First-principles data

compound & symmetry & theory & result \\
\hline
C16H14INS & P-1 & r2SCAN+rVV10 & minimum C–H interatomic distance 1.08 Å; dNN(C–C) 1.36 Å; minimum C–N interatomic distance 1.36 Å; minimum C–S interatomic distance 1.70 Å; minimum H–I interatomic distance 2.89 Å \\
monoclinic BaAu2BiSb & P21/m & r2SCAN+rVV10 & minimum Au–Sb interatomic distance 2.67 Å; minimum Au–Bi interatomic distance 2.95 Å; minimum Ba–Au interatomic distance 3.37 Å \\
tetragonal Ta4WMn & P4/mmm & DFT (r2SCAN) & minimum Ta–Mn interatomic distance 2.69 Å; minimum Ta–W interatomic distance 2.76 Å \\
monoclinic PdAu5Ga4 & C2/m & DFT (r2SCAN) & minimum Pd–Ga interatomic distance 2.54 Å; minimum Au–Ga interatomic distance 2.57 Å \\
triclinic AgB12H12 & P-1 & r2SCAN+rVV10 & minimum B–H interatomic distance 1.18 Å; minimum Ag–H interatomic distance 1.85 Å \\
hexagonal Tl5Ca3Cl12 & P-62m & r2SCAN+rVV10 & minimum Ca–Cl interatomic distance 2.71 Å; minimum Tl–Cl interatomic distance 3.07 Å \\
orthorhombic Ba4AgGa3 & Pmm2 & DFT (r2SCAN) & minimum Ag–Ga interatomic distance 2.59 Å; dNN(Ga–Ga) 2.60 Å; minimum Ba–Ga interatomic distance 3.45 Å \\
monoclinic YMg9Cu3 & C2/m & DFT (r2SCAN) & dNN(Cu–Cu) 2.71 Å; minimum Mg–Cu interatomic distance 2.71 Å; minimum Y–Mg interatomic distance 3.35 Å \\
tetragonal VFe8 & I4/mmm & DFT (r2SCAN) & dNN(Fe–Fe) 2.46 Å; minimum V–Fe interatomic distance 2.49 Å \\
rhombohedral KAc(SeO3)2 & R-3 & DFT (r2SCAN) & minimum Se–O interatomic distance 1.70 Å; minimum Ac–O interatomic distance 2.52 Å; minimum K–O interatomic distance 2.81 Å \\
monoclinic Y5Co4 & C2/m & DFT (r2SCAN) & dNN(Co–Co) 2.22 Å; minimum Y–Co interatomic distance 2.82 Å \\
rhombohedral Cs3U3NpS8 & R-3m & r2SCAN+rVV10 & minimum U–S interatomic distance 2.78 Å; minimum Np–S interatomic distance 2.81 Å; minimum Cs–S interatomic distance 3.50 Å \\